Calculated properties

Formula & Symmetry & Theory & Theoretical energy difference ΔE (absorption onset minus band gap) [eV] & Optical absorption edge at 10 μm⁻¹ (direct transitions only) [eV] & Direct-transition absorption coefficient α(589 nm) [per μm] & Ideal PCE at 0.5 μm absorber thickness (direct transitions only) [%] \\
\hline
Pt2IrO6 & C2/m & r2SCAN+rVV10 shifted to the HSE06 gap & 0.15 & 1.94 & 16 & 24.3 \\